Computed values

r²SCAN run on amorphous InGaZnO4 of low density (4.75 g/cm³), O atom (bonded to 2 In and 1 Zn; 2.41 Å from the defect) at an O vacancy holding one H (charge -1; as H on metal; the missing O was bonded to 3 In; nearest metals In at 2.0 Å, In at 2.6 Å, In at 2.9 Å, Zn at 3.1 Å and In at 3.6 Å) (remark: such values missed their lab check; a learned potential made the glass; metals trap two of the electrons, and in HSE06 such forms are almost never as stable as charge +1) finished: quadrupole coupling C_Q of ¹⁷O = 5.92 MHz, field-gradient asymmetry η = 0.42